Calculated properties

SnHf2GeO8 in C2/m, neutral Hf vacancy, 36-atom host supercell, chemical potentials taken from the elemental phases by BLYP (remark: doubtful: it includes the strain energy of another functional's geometry) → formation enthalpy 16.06 eV